Crystal, Space group, System, Functional, Remark, Result, experimental value
beta-germanium(IV) sulfide, -, -, r2SCANh+SOC, -, theoretical band gap Eg 3.41 eV, GeS2 (phase not stated): band gap 3.4 eV
ordered TiS₁.₅Te₀.₅, "P3m1, No. 156", at 6 GPa, TM, -, theoretical band gap Eg 0.00 eV, -
NaCu₂VSe₄, "P4̄2m, No. 111", -, PBEsol, doubtful, directionally averaged hole effective mass (harmonic mean) 0.650 m0, -
Rb₃ReO₄, "Imm2, No. 44", -, PBEsol, -, "lowest optical phonon frequency at Γ (imaginary shown as negative) -31.38 cm-1; relative permittivity εr (electronic contribution, averaged over directions) 3.279; long-wavelength refractive index n∞ averaged over polarisation directions 1.811", -
SbIn₃S₄Te₂, "Cm, No. 8", +0.8% [001] uniaxial strain, PET-OMAD-S+D3(BJ) (machine-learned potential), -, V/N 29.0 Å^3/atom, -
VCo₇, "P6̄m2, No. 187", -, r2SCAN+rVV10, doubtful, magnetic moment 1.11 μB per atom, -
BaAu₂SnSeS₃, "P1, No. 1", -, PBEsol, -, me* 0.40 m0, -
CsCdBiBr6, P-31c, -, PET-MAD-S 1.6 (machine-learned potential), -, E_form -1.33 eV per atom, -
FeRu₃, "I4/mmm, No. 139", -, PBEsol+DMFT, not the ground state, theoretical band gap Eg 0.00 eV, -
TiTcPtAl, "F4̄3m, No. 216", -, WC, -, E_form -0.85 eV per atom, -
MoCu8, I4/mmm, -, PET-MAD-S 1.6 (machine-learned potential), -, V/N 12.1 Å^3/atom, -
cubic rhenium trioxide, -, -, SG4, -, Debye temperature ΘD from the average sound velocity 594.1 K, "Debye temperature 576.1 K (cubic, single crystal, 293 K, from elastic constants, from Hill average of single-crystal elastic constants, resonance)"
Na₃VSSe₃, "R3m, No. 160", -, HSE06, -, E_form -1.04 eV per atom, -
C₂ClNO, "P1̄, No. 2", at 1.5 GPa, r2SCAN+D3(BJ), doubtful, directionally averaged hole effective mass (harmonic mean) 3.812 m0, -
Cu₃BiTe₄, "I4̄2m, No. 121", -, MACE-MPA-0 (machine-learned potential), -, elastic stiffness constant C44 8.43 GPa; Poisson's ratio (Hill) 0.410; polycrystalline P-wave velocity 2.800 km s⁻¹; aggregate shear-wave velocity VS 1.095 km s⁻¹; Debye temperature ΘD from the average sound velocity 119.6 K, -
Au₇Cu₂In₂, "Immm, No. 71", at the lattice parameters of Au₇Ag₂In₂, optB88-vdW, -, electronic DOS in a window of about ±0.4 eV centered on the Fermi energy 0.315 states/eV per atom, -